Calculated properties

single silicon atom on the TiN(111) surface capped by a full NH monolayer at the lattice sites of the next nitrogen layer
functional: r²SCAN+rVV10
remark: an idealized termination
shortest interatomic distance to N at the top of the lowest hopping barrier: 1.79 angstrom
vertical distance above the clean surface's outermost atom at the saddle of the minimum-barrier hop: 0.33 angstrom
Bader charge at the transition state of the lowest-barrier hop: 1.50 e
absolute Hirshfeld spin moment of the adatom at the saddle point of the easiest hop: 0.00 μB

single Si_ad on clean W2N(001) (β-Mo2N type, tetragonal)
functional: rev-vdW-DF2
remark: the surface is metastable, as it has a lower form
shortest interatomic distance to N at the top of the lowest hopping barrier: 2.29 angstrom
vertical distance above the clean surface's outermost atom at the saddle of the minimum-barrier hop: 1.65 angstrom
Bader charge at the transition state of the lowest-barrier hop: 0.06 e
absolute Hirshfeld spin moment of the adatom at the saddle point of the easiest hop: 0.00 μB

single Au atom adsorbed on the pristine β-Si3N4(0001) surface
functional: r²SCAN+rVV10
remark: the surface is metastable, as it has a lower form
shortest interatomic distance to N at the top of the lowest hopping barrier: 2.14 angstrom
vertical distance above the clean surface's outermost atom at the saddle of the minimum-barrier hop: 1.44 angstrom
Bader charge at the transition state of the lowest-barrier hop: -0.07 e
absolute Hirshfeld spin moment of the adatom at the saddle point of the easiest hop: 0.69 μB

isolated Rh adatom on the bare AlN(10-10) surface
functional: r²SCAN+rVV10
shortest distance to an N atom at the most stable adsorption site: 2.22 angstrom
elevation above the unadsorbed surface's outermost atom at the energetically lowest site: 1.53 angstrom
atoms-in-molecules (AIM) charge at the lowest-energy site: -0.31 e
size of the adatom's Hirshfeld spin moment at its lowest-energy binding site: 0.97 μB

lone molybdenum atom on copper (100) carrying 25% of a monolayer of nitrogen
functional: r²SCAN+rVV10
remark: the adatom is metastable, as it's lower once it enters or rearranges the surface; the added element's arrangement is assumed
shortest distance to an N atom at the most stable adsorption site: 1.76 angstrom
elevation above the unadsorbed surface's outermost atom at the energetically lowest site: 1.58 angstrom
atoms-in-molecules (AIM) charge at the lowest-energy site: 1.35 e
size of the adatom's Hirshfeld spin moment at its lowest-energy binding site: 0.67 μB